First-principles data

When SrCaLi₂HfSe₅ (Cm, monoclinic) is calculated with DFT-HSE06, the computed Eg is 1.5 eV. We ran optB88-vdW+U on ilmenite-type MnNiO3 (R-3) (-1% biaxial strain in the (0001) plane) and found that its maximum local spin moment is 2.904 Bohr magnetons. As measured, unstrained MnNiO3 (R-3) has an ordered moment of 2.2 μB (for Mn, neutron diffraction). When 2H-tungsten disulfide (+2% [1-100] uniaxial strain) is calculated with r2SCAN+D3(BJ), the a is 3.213 Å, the lattice parameter c is 12.36 Å, the theoretical density is 7.544 g/cm^3, the avg. NN distance rNN is 2.405 Å, the smallest first-neighbour distance of sulfur is 2.405 Å and the longest center-to-vertex distance in the S coordination polyhedron is 2.422 Å. In experiments on unstrained WS2 (2H, P63/mmc), a = 3.15, c = 12.27 Å. In experiments on unstrained WS2 (tungstenite, hexagonal, P63/mmc), the density is 7.5 g/cm³ (283 K). When Sc₂IrAg (Immm, orthorhombic) is calculated with DFT-r2SCAN, the volume is 18 Å^3/atom. When Mg₃CdGe₈ (R-3m, rhombohedral) is calculated with MACE-MPA-0 (machine-learned potential), the ΘD (elastic) is 219.7 K. When Mg₂Cd₂HgTe₅ (Imm2, orthorhombic) (+0.8% isotropic strain within the (100) plane) is calculated with DFT-r2SCAN, the energy difference ΔE with respect to the unstrained lattice is 0.887 meV/atom and the mean in-plane normal stress in the tension-positive convention is 0.508 GPa. We ran DFT (LDA) on HfV₂Al₂In₂ (Imm2, orthorhombic) (remark: doubtful: it includes the strain energy of another functional's geometry) and found that its energy of mixing ΔE_mix (reference states: HfV₂In₄ and HfV₂Al₄, both in space group I4/mmm) is 22.68 meV/atom. When Cs2PbCl2At2 (I4/mmm) (at 6 GPa) is calculated with DFT (LDA), the lowest optical-branch frequency at the BZ center (negative for an imaginary mode) is -29.88 cm-1. We ran DFT-r2SCAN on W₃Cr (Pm-3n, cubic) and found that its volume is 15 Å^3/atom. We ran DFT-r2SCAN on TaNb₃As₂P₂ (Cm, monoclinic) (-3.6% isotropic strain within the (001) plane) and found that its a is 11.65 Å, its length of lattice vector b is 3.265 Å, its lattice parameter c is 7.002 Å, its theoretical density is 8.695 g/cm^3, its avg. NN distance rNN is 2.517 Å and its smallest first-neighbour distance of niobium is 2.487 Å. We ran PET-OMAD-S (machine-learned potential) on CsLiSe (P4/nmm) and found that its volume is 28 Å^3/atom. We ran r2SCAN+D3(BJ)-ATM on CaCuF₆ (R-3, rhombohedral) (+0.8% isotropic strain within the (0001) plane) and found that its volume is 13 Å^3/atom. We ran DFT-PBEsol on GaAlAsN (R3m, rhombohedral) and found that its formation energy is -0.3 eV per atom. We ran mBEEF on LiYTe₂ (I4₁/amd, tetragonal) and found that its direction-averaged hole mass mh (harmonic mean) is 0.379 m_e. When MgGeBi2 (I-42d) is calculated with N12, the computed Eg is 0.0 eV. We ran LAK on BaLa₃Pd (Pm-3m, cubic) (remark: doubtful: it includes the strain energy of another functional's geometry) and found that its formation energy is -0.2 eV per atom. We ran DFT-HSE06 on TiRh₅ (Cmmm, orthorhombic) (-1% [001] uniaxial strain) and found that its lowest optical-branch frequency at the BZ center (negative for an imaginary mode) is 135.8 cm-1. We ran DFT-HSE06 on ε-tricobalt nitride and found that its mean density of states in a window of roughly ±0.2 eV centred on EF is 0.246 states/eV per atom, its spin polarization around the Fermi energy is -86.60 % and its maximum local spin moment is 2.143 Bohr magnetons. When Ag₂HgGeTeSSe₂ (P1, triclinic) is calculated with PET-OMAD-S (machine-learned potential), the formation energy is -0.1 eV per atom. When Ca₄Au₂SbP (P2/m, monoclinic) (fixed Ca₄Au₂AsP cell) is calculated with EV93, the mean density of states in a window of roughly ±0.2 eV centred on EF is 0.178 states/eV per atom. When Cs₂Li₂MgZnS₄ (C222, orthorhombic) is calculated with DFT-PBEsol, the formation energy is -1.3 eV per atom. When CuInSn₂O₆ (R3, rhombohedral) is calculated with MACE-MPA-0 (machine-learned potential), the compression modulus is 112 GPa. We ran DFT-HSE06 on Co2HfGa (P4/mmm) (+1.5% biaxial strain in the (001) plane) (remark: doubtful) and found that its energy difference ΔE with respect to the unstrained lattice is 5.861 meV/atom. When Sn₃Si₂ (Imm2, orthorhombic) (-0.5% [010] uniaxial strain) is calculated with DFT-r2SCAN, the mean density of states in a window of roughly ±0.2 eV centred on EF is 0.039 states/eV per atom, the energy difference ΔE with respect to the unstrained lattice is 0.225 meV/atom and the axial stress under uniaxial loading (tensile positive) is -0.486 GPa. When Cs₂PdTe₂ (Immm, orthorhombic) is calculated with r2SCAN+D3(BJ)-ATM, the static k value is 9. We ran DFT-PBEsol on KBeBr3 (Cmc21) and found that its formation energy is -1.5 eV per atom. We ran DFT (LDA) on Sc₂SiGeSe₆ (R3, rhombohedral) ((0001) biaxial strain, ε∥ = -4.5%, ε⊥ = 0) and found that its computed Eg is 0.4 eV. When GaB4N3P2 (Imm2) is calculated with GFN1-xTB (tight binding) (remark: without LO-TO splitting), the ω_max(Γ) is 936 cm-1. When Ga₅PAs₄ (I-4m2, tetragonal) (+0.8% isotropic strain within the (001) plane) is calculated with DFT-HSE06, the a is 4.019 Å, the lattice parameter c is 28.00 Å, the theoretical density is 4.988 g/cm^3, the avg. NN distance rNN is 2.444 Å, the smallest first-neighbour distance of gallium is 2.406 Å and the longest center-to-vertex distance in the Ga coordination polyhedron is 2.461 Å. We ran DFT-r2SCAN on CoNiTe₂O₂ (P4mm, tetragonal) (-1.2% isotropic strain within the (001) plane) and found that its computed Eg is 0.0 eV. We ran DFT-PBEsol on Mg2Zn3S4Se (Imm2) and found that its static k value is 8. When Cd₂GeS₄ (I-4, tetragonal) is calculated with DFT-HSE06, the computed direct band gap is 2.816 eV.